Computed values

Calculations on orthorhombic Te₂Se [P2₁2₁2] with r²SCAN yield a bulk modulus of 10 GPa.